Calculated properties

r2SCAN gives Au2Mg2Sr in P4/mmm a perceptual lightness L* of 92, an a* (CIELAB colour) of -1, a CIELAB yellow-blue coordinate b* of 3 and a chroma C* of 3. r2SCAN predicts that SnPt3Ni in Pnma has a Ni atomic magnetic moment μ(Ni) of 0.97 μB. r2SCAN gives Pd4Mg3Sc in P4/mmm a bulk modulus B_0 of 107 GPa. r2SCAN shifted to the HSE06 gap gives AlMg14CuO16 in P4/mmm a theoretical absorption edge offset above E_g of 1.86 eV, a direct absorption edge (α = 10 μm⁻¹) of 7.02 eV, an absorption coefficient at 589 nm from direct transitions of 0.00 per μm and a η_max of an ideal 0.5 μm thick solar cell (direct transitions only) of 0.1 %.